{"formula": "ordered Ge0.75Si0.25O2", "sg": "P21/c", "case": "(111) facet", "xc": "r²SCAN", "E_surf [J/m²]": 1.2}